## gaseous CHF2OCH2
ωB97M-V//ωB97X-D3(BJ) results
remark: not checked against measurements
adiabatic EA: 0.81 eV

## gaseous Ni(PF3)4, name: tetrakis(trifluorophosphine)nickel
B2GP-PLYP-D3(BJ)//ωB97X-D3(BJ) results
remark: not checked against measurements
adiabatic EA: 0.55 eV
vertical electron detachment energy of the anion: 3.44 eV

## gaseous Zr(MeCp)2Me, name: methylbis(methylcyclopentadienyl)zirconium
B2GP-PLYP-D3(BJ)//ωB97X-D3(BJ) results
remark: not checked against measurements; a ground state's spin is unsure
adiabatic EA: 0.29 eV
vertical electron detachment energy of the anion: 0.35 eV

## gaseous RhCp(CNMe), name: (cyclopentadienyl)(methyl isocyanide)rhodium
B2GP-PLYP-D3(BJ)//ωB97X-D3(BJ) results
remark: not checked against measurements; a ground state's spin is unsure; spin-contaminated
adiabatic EA: 1.28 eV